DFT results

Rb4ZrTiAs4 (I222) by DFT-r2SCAN -> ΔE_f -0.85 eV/atom
BSiPN4 (R3) by PET-OMat-S (machine-learned potential) -> ΔE_f -0.90 eV/atom
UNiP2 (P4/nmm) by PET-OMat-S (machine-learned potential) -> ΔE_f -0.82 eV/atom
In3GaAl3Sb7 (R3m) by DFT-PBEsol -> ΔE_f -0.08 eV/atom
Rh3NiAl6 (Amm2) by DFT-HSE06 (remark: doubtful: it includes the strain energy of another functional's geometry) -> ΔE_f -0.94 eV/atom
HfNi3Si4 (Pm) by vdW-DF-cx (remark: doubtful: it includes the strain energy of another functional's geometry) -> ΔE_f -0.46 eV/atom
Cd2Hg2Se3S (Pm) by SevenNet-0 (machine-learned potential) -> ΔE_f -0.40 eV/atom
Nb5Ta4Co (P4/mmm) by SOGGA11 (remark: doubtful: it includes the strain energy of another functional's geometry) -> ΔE_f 0.00 eV/atom